Calculated properties

With SCAN, we obtain for K2WAgBr6 [#225] a density of states within about 0.2 eV of the Fermi energy of 1.215 states/eV per atom.